DFT results

When Li4Mg4BiAs3 (lithium magnesium bismuth arsenide) (P-43m) is calculated with PET-OMAD-S (machine-learned potential), the bulk modulus is 43 GPa.

We ran DFT (PBEsol) on BaSrMgIn (F-43m) and found that its bulk modulus is 24 GPa.

We ran DFT (PBEsol) on the Mg-Sc-Cu compound Mg2ScCu (P4mm) and found that its bulk modulus is 54 GPa.

We ran PET-OMat-S (machine-learned potential) on the Ta-Cu compound TaCu2 (P6/mmm) and found that its bulk modulus is 170 GPa.

We ran DFT (PBEsol) on Ti2WRh (P4/mmm) and found that its bulk modulus is 210 GPa.

We ran PET-OMAD-S+D3(BJ) (machine-learned potential) on Cs2PbCd2Se4 (cesium lead cadmium selenide) (C2/m) and found that its bulk modulus is 30 GPa.

When ScAlTe3 (scandium aluminum telluride) (R-3) is calculated with DFT (r2SCAN), the bulk modulus is 40 GPa.

We ran PET-OMat-S (machine-learned potential) on Zr12AlIn5N6 (zirconium aluminum indium nitride) (P-62m) and found that its bulk modulus is 124 GPa.

We ran PET-OMat-S (machine-learned potential) on the Au-Ag-Cu compound Au5Ag6Cu (Immm) and found that its bulk modulus is 108 GPa.

When the Y-Pd-Ag compound Y3PdAg2 (P-3m1) is calculated with DFT (PBEsol), the bulk modulus is 83 GPa.

When Ga4AsP2Bi (P-42m) is calculated with GFN1-xTB (tight binding), the bulk modulus is 54 GPa.

When Ba2AuN (barium gold nitride) (R3m) is calculated with DFT (PBEsol), the bulk modulus is 42 GPa.

We ran SevenNet-l3i5 (machine-learned potential) on the Pd-Cu-In compound Pd2CuIn4 (R-3m) and found that its bulk modulus is 67 GPa.

We ran DFT (r2SCAN) on the Pd-Pt-Al-In compound Pd3Pt3AlIn (C2/m) and found that its bulk modulus is 201 GPa.

When Cd2Hg2SSe3 (Amm2) is calculated with MACE-MPA-0 (machine-learned potential), the bulk modulus is 40 GPa.

When Ir3Si2 (P-3m1) is calculated with PET-OMat-S (machine-learned potential), the bulk modulus is 239 GPa.

We ran MACE-MPA-0 (machine-learned potential) on the La-Ag-Au compound La3AgAu (Cmcm) and found that its bulk modulus is 42 GPa.

We ran PET-OMat-S (machine-learned potential) on Cu2 Ge1 S2 Te1 (Imm2) and found that its bulk modulus is 64 GPa.

We ran MACE-MPA-0 (machine-learned potential) on Be1 Cd4 Mg1 Te8 Zn2 (Cm) and found that its bulk modulus is 39 GPa.

When Ag7Cu2 (C2/m) is calculated with PET-OMat-S (machine-learned potential), the bulk modulus is 94 GPa.

When the Nb-Mo compound NbMo (Fd-3m) is calculated with PET-OMat-S (machine-learned potential), the bulk modulus is 211 GPa.

When ordered PbHf0.75Ti0.25O3 (Pm) is calculated with DFT (PBEsol), the bulk modulus is 135 GPa.

We ran DFT (PBEsol) on Ti2InS (titanium indium sulfide) (R-3m) and found that its bulk modulus is 108 GPa.

When MnFe7 (I4/mmm) is calculated with DFT (PBEsol), the bulk modulus is 233 GPa.